formula	system	method	remark	result
bare Mo(110) slab	surface Mo atom (bonded to 10 Mo, and to 3 C of the adsorbate; level with the adsorbate-free surface's top heavy atom) beside the adsorbed product of the step aniline → NHPh* + H* (aniline dissociates at a bond to H), coverage 0.89 per nm²	r²SCAN ΔSCF on r²SCAN+rVV10 geometries	its lab check passed, but had no case like this; the product may have lower forms	core-level Mo 3d5/2 binding energy (from the Fermi level, calibrated to one measured line) 227.68 eV; core-level Mo 3d5/2 binding-energy shift (relative to the substrate's own line) -0.21 eV; initial-state part of the Mo 3d5/2 shift (relative to the substrate's own line) -0.13 eV; final-state (screening) part of the Mo 3d5/2 shift (relative to the substrate's own line) -0.08 eV
Si(100)-(2×1), with one H on each dimer atom	Mo atom (in C10H24MoN3; bonded to 3 N, and to Si of the surface) of the adsorbed product of the step Si-H* + Mo(NtBu)2(NMe2)2 → Si-Mo(NtBu)2(NMe2)* + HNMe2, coverage 0.85 per nm²	PBEsol ΔSCF on r²SCAN+rVV10 geometries	its lab check passed, but had no case like this; its calibration, in a metal, may not carry over; the product may have lower forms; less sure for a transition metal in a compound	core-level Mo 3d5/2 binding energy (from the vacuum level of the adsorbate-free surface, calibrated to one measured line) 234.20 eV